Calculated properties

δ′-NNb (started as NiAs type) was studied in MS2 (remark: doubtful: it includes the strain energy of another functional's geometry), where its formation energy equals -1.1 eV per atom. In experiments on NNb (phase not stated), the formation enthalpy is -59 kcal/mol (298 K).

Within SevenNet-l3i5 (machine-learned potential), InGaSe2 (space group Cm) (remark: doubtful: it includes the strain energy of another functional's geometry) is found to have a formation energy of -0.5 eV per atom.

Within DFT-LDA, GdScO3 (space group P3m1) is found to have a formation energy of -3.8 eV per atom.

Within MACE-MPA-0 (machine-learned potential), monoclinic CrGeMnP (space group Cm) (remark: doubtful: it relaxed to a cell whose proportions differ from the given one's by over 8%) is found to have a formation energy of -0.3 eV per atom.

orthorhombic FeO₆Si₂Tl (space group C222) was studied in PBE+U, where its formation energy equals -2.3 eV per atom.

MgCu2-type Al₂Ca was studied in MACE-MPA-0 (machine-learned potential), where its formation energy equals -0.3 eV per atom. In the lab, it shows a formation enthalpy of -100 kJ/mol, or -0.346 eV/atom.

monoclinic ordered In₀.₅Al₀.₅P (space group Cm) was studied in GGA-PBEsol, where its formation energy equals -0.4 eV per atom.

rhombohedral ordered CsCl₀.₅Br₀.₅ (space group R3̄m) was studied in TPSS, where its formation energy equals -2.0 eV per atom.